Calculated properties

Crystal & Space group & System & Functional & Remark & Result \\
\hline
amorphous SiO₂ slab bearing 4.1 OH per square nanometer of surface & - & band of the bend of OH bonded to Si (mixed with the motion of the slab's own bonds; the 3rd highest in wavenumber of 3 such; one mode per cell) at the reacting site before the step O-H* + SiMe3(OEt) → O-SiMe2(OEt)* + CH4, 1.5 nm² cell & r2SCAN+rVV10 & one small patch, and a learned potential made the glass; less sure, as it couples to atoms that were held & share of the named motion in the band 69 % \\
amorphous phase of In-Ga-Zn-O with 2:1:2 cation stoichiometry & - & O atom (bonded to 2 In and 1 Zn; 3.41 Å from the defect) at interstitial H (charge -1; as a hydroxyl; nearest metals Zn at 2.5 Å, In at 2.8 Å, In at 3.0 Å, In at 3.1 Å and Zn at 3.2 Å) & HSE06 on r2SCAN geometries & such values missed their lab check; a learned potential made the glass; metals trap two of the electrons, and in HSE06 such forms are almost never as stable as charge +1 & quadrupole coupling C_Q of ¹⁷O 5.50 MHz \\
single Al adatom at a square-microfacet (A-type) step on the Mg(0001) surface & - & - & transition-state theory on r2SCAN+rVV10 & this method missed its lab check on barriers; the adatom is metastable, as it's lower once it enters or rearranges the surface & rate per path of descending the step by a hop (25 °C) 150000 s⁻¹; rate per path of descending the step by a hop (100 °C) 4e+06 s⁻¹; rate per path of descending the step by a hop (250 °C) 1.7e+08 s⁻¹; rate per path of descending the step by a hop (400 °C) 1.3e+09 s⁻¹ \\
CuInP₂Se₆ monolayer with the CuInP₂S₆ prototype structure & - & at -1% biaxial strain, uniform polarization reversal at fixed lattice & r²SCAN & not checked against measurements & switching barrier 134.12 meV per 10-atom cell \\
zinc-blende ZnS & F-43m & K on Zn's site & r²SCAN & - & Bader charge of the K atom (defect charge +1) 0.79 e; Bader charge of the K atom (defect charge -1) 0.75 e \\
monoclinic ZrO2 & P21/c & vanadium (V, which isn't a vacancy) on Zr's site, charge -1, spin 1, about C1 symmetry, nucleus: O with 3 Zr at 2.13 to 2.26 Å and 1 V at 2.19 Å, 2.19 Å from the atom with the most spin & r2SCAN on HSE06 geometries & - & quadrupole coupling eQVzz/h of ¹⁷O -0.98 MHz; net spin on the atom (in its Voronoi cell) 0.014 electrons \\
wurtzite AlN & P6₃mc & defect pair of Sc at the Al position and Ca at the Al position, charge 0, spin 1/2, about C1 symmetry, nucleus: Al with 4 N at 1.85 to 1.93 Å, 1.93 Å from the atom with the most spin & PBEsol on HSE06 geometries & the isotropic part lacks core polarization & isotropic ²⁷Al hyperfine coupling a -14.1 MHz; axial ²⁷Al hyperfine coupling b (A∥ = a + 2b) 0.68 MHz \\
regular Si-Si bond with added H and F near the interface of SiO2 on Si(001) (model 2) & - & 1.9 Å into the Si from interface 1 & HISS & one site in one model; shallow levels aren't counted & stable charge across the gap of Si 0.00 e \\